Formula	Symmetry	Theory	Remark	Result
orthorhombic TaNb2W5	Fmmm	TASK	-	density of states N(E) averaged over approximately E_F ± 0.4 eV 0.497 states/eV per atom
tetragonal WRuNi2	I4/mmm	PET-OMat-S (machine-learned potential)	without LO-TO splitting	highest-frequency Γ mode without LO–TO splitting 236 cm⁻¹